DFT results

## Y2TaNbO8 in P2, neutral O vacancy (site 2 of 4), 24-atom cell, from the pure elements
TPSS results
remark: doubtful: it includes the strain energy of another functional's geometry
defect formation enthalpy ΔHf: 6.34 eV

## InGa5P2As4 in No. 6, neutral V_Ga defect (site 3 of 5), 24-atom cell, from the pure elements
DFT-LDA results
remark: doubtful
defect formation enthalpy ΔHf: 3.30 eV

## Ti5SiN8 in No. 82, neutral Si_Ti defect (site 1 of 2), 28-atom cell, from the pure elements
revPBE results
remark: doubtful: it includes the strain energy of another functional's geometry
defect formation enthalpy ΔHf: 0.80 eV

## In4P3As in R3m, neutral As-on-In antisite (site 2 of 4), under +1% of biaxial strain in the (0001) plane ({111} on the underlying cubic axes), 32-atom cell, from the pure elements
GGA-PBEsol results
defect formation enthalpy ΔHf: 1.77 eV

## Ge3Si in No. 160, neutral Si_i defect, 28-atom cell, Ge-rich
AM05 results
remark: doubtful: it includes the strain energy of another functional's geometry
defect formation enthalpy ΔHf: 3.25 eV

## Pb2STe in No. 166, neutral V_S defect, 28-atom cell, from the pure elements
GGA-PBEsol results
defect formation enthalpy ΔHf: 2.07 eV

## W3MoB8 in No. 156, neutral V_Mo defect, 48-atom cell, from the pure elements
optB88-vdW results
remark: doubtful: it includes the strain energy of another functional's geometry
defect formation enthalpy ΔHf: 2.33 eV

## Zn4Se2STe in No. 6, neutral S_i defect, 32-atom cell, from the pure elements
PBE+D4 results
remark: doubtful: it includes the strain energy of another functional's geometry
defect formation enthalpy ΔHf: 1.32 eV

## AuCd in No. 166, neutral V_Cd defect, 32-atom cell, Au-rich
PET-OMat-S (machine-learned potential) results
defect formation enthalpy ΔHf: 0.28 eV

## In5NAs4 in No. 8, neutral In_i defect, 30-atom cell, from the pure elements
DFT-LDA results
remark: doubtful: it includes the strain energy of another functional's geometry
defect formation enthalpy ΔHf: -0.66 eV

## GeSi2N4 in No. 11, neutral V_Si defect (site 2 of 2), 28-atom cell, from the pure elements
SevenNet-0 (machine-learned potential) results
defect formation enthalpy ΔHf: 11.02 eV

## InAlAsSb in No. 25, neutral As_In defect, 32-atom cell, from the pure elements
revPBE results
remark: doubtful: it includes the strain energy of another functional's geometry
defect formation enthalpy ΔHf: 1.22 eV

## In2CTe in No. 160, neutral V_In defect (3-fold site), under -1% of biaxial strain in the (0001) plane (on the ordered crystal's own axes), 28-atom cell, from the pure elements
PBE+D3 results
defect formation enthalpy ΔHf: 3.36 eV

## MoPt2-type WPt2, neutral V_Pt defect, 27-atom cell, Pt-rich
r2SCAN+SOC results
remark: doubtful: it includes the strain energy of another functional's geometry
defect formation enthalpy ΔHf: 2.36 eV

## VGe3 in No. 223, neutral vanadium antisite on the Ge site, 32-atom cell, V-rich
PET-OMat-S (machine-learned potential) results
defect formation enthalpy ΔHf: -0.40 eV

## Pt4GeSi in No. 65, neutral Si_Ge defect, 24-atom cell, from the pure elements
GGA-PBE results
defect formation enthalpy ΔHf: -1.02 eV

## BiSbSeTe2, neutral Te vacancy (next to 2 Bi and 1 Sb) in a sheet, 20-atom cell, from the pure elements
SevenNet-0 (machine-learned potential) results
defect formation enthalpy ΔHf: 0.99 eV

## TiReSi in P-62m, neutral Si vacancy (6-fold site), 27-atom cell, from the pure elements
PET-OMat-S (machine-learned potential) results
defect formation enthalpy ΔHf: 3.45 eV

## Ta2VC3 in No. 139, neutral Vac_V defect, 30-atom cell, from the pure elements
SevenNet-0 (machine-learned potential) results
defect formation enthalpy ΔHf: 3.52 eV

## Hf in Fm-3m, neutral C interstitial, 27-atom cell, from the pure elements
GGA-PBE results
defect formation enthalpy ΔHf: -1.98 eV

## spinel zinc indate, neutral F_i defect, 28-atom cell, from the pure elements
SevenNet-l3i5 (machine-learned potential) results
defect formation enthalpy ΔHf: 0.25 eV

## CdHgSSe in No. 160, neutral V_Se defect, 28-atom cell, from the pure elements
PET-MAD-S 1.6 (machine-learned potential) results
defect formation enthalpy ΔHf: 1.39 eV

## In2Ga2P3As in No. 25, neutral In_As defect, 32-atom cell, from the pure elements
GGA-PBE results
remark: doubtful: it includes the strain energy of another functional's geometry
defect formation enthalpy ΔHf: 2.32 eV

## Mg5Zn2O7 in No. 12, neutral V_Mg defect (site 3 of 3), 42-atom cell, from the pure elements
GGA-PBE results
defect formation enthalpy ΔHf: 7.24 eV